{"compound": "orthorhombic AgGe2P3", "space_group": "#36", "method": "r²SCAN", "shear modulus [GPa]": 30, "Young's modulus [GPa]": 78}
{"compound": "Fe5B6", "space_group": "Cmmm", "method": "r²SCAN", "shear modulus [GPa]": 163, "Young's modulus [GPa]": 399}
{"compound": "cubic La6Ni3P16Pd3S", "space_group": "#218", "method": "r²SCAN", "shear modulus [GPa]": 59, "Young's modulus [GPa]": 150}
{"compound": "tetragonal Ni4Be8Ge (nickel beryllium germanide)", "space_group": "#87", "method": "r²SCAN", "shear modulus [GPa]": 101, "Young's modulus [GPa]": 252}